Computed values

| formula | space group | system | theory | result |
|---|---|---|---|---|
| ordered Sc0.5In0.5N | P4/nmm, tetragonal | - | PBEsol on HSE06 bands + SOC | c-axis electron mobility μ_n (300 K) 0.001 cm² V⁻¹ s⁻¹; out-of-plane (c-axis) hole mobility at room temperature 2.885 cm² V⁻¹ s⁻¹ |
| InGa6P7 | R3m | -1% biaxial strain in the (0001) plane | MACE-MPA-0 (machine-learned potential) | cell volume per atom 21.4 Å^3/atom |